Calculated properties

At the HSE06 level, NaMnPdO4 (Imma) shows a highest Mn on-site moment magnitude within atom-centered spheres of 3.40 Bohr magnetons.